With GGA-PBE, we obtain for a (11$\bar{2}$0) slab of hexagonal ordered Hf$_{0.5}$Zr$_{0.5}$N [P$\bar{6}$m2, hexagonal] (6.2 Å thick) a vacuum work function of 3.15 eV. Calculations on a (0 0 1) slab of orthorhombic Ti$_{2}$ZrN$_{3}$ [Immm, orthorhombic] (13.8 Å thick) with r²SCAN yield a vacuum work function of 3.19 eV. With GGA-PBE, we obtain for the (100) surface of TiMo3CN [Imm2] (6.4 Å film) a vacuum work function of 4.00 eV. Calculations on a thin film exposing the (110) face of BiGa (~13 Å thick) with GGA-PBE (remark: doubtful) yield a vacuum work function of 3.81 eV. Calculations on a thin film exposing the (111) face of Pt$_{3}$Mn (~9 Å thick) with GGA-PBEsol yield a vacuum work function of 5.34 eV. Calculations on a 2D sheet of monoclinic ReWS$_{3}$Te [P2$_{1}$/m, monoclinic] (1 ML) with rVV10 (remark: doubtful) yield a vacuum work function of 4.88 eV. With GGA-PBE, we obtain for a (0 1 0) slab of monoclinic ordered Zr$_{0.25}$Ti$_{0.75}$N [C2/m, monoclinic] (6.1 Å thick) a vacuum work function of 3.13 eV. With PBE+D3, we obtain for a (0 1 0) slab of orthorhombic ordered Mg$_{0.5}$Zn$_{0.5}$O [Cmmm, orthorhombic] (11.8 Å thick) a vacuum work function of 4.68 eV. With GGA-PBE, we obtain for a sheet of PtSeTe [P3m1] (2 layers) (remark: doubtful) a vacuum work function of 5.05 eV. Calculations on a (1 1 0) slab of L10 CuNi (14.0 Å thick) with WC yield a vacuum work function of 4.87 eV. With GGA-PBEsol, we obtain for Sb substituting for Mo (site 2 of 3) in a sheet of TaMo3Se8 (1 in 9) a vacuum work function of 5.27 eV. With DFT-LDA, we obtain for a (10$\bar{1}$0) slab of trigonal SnPb$_{2}$SeTe$_{2}$ [P$\bar{3}$m1, trigonal] (3.9 Å thick) a vacuum work function of 4.41 eV.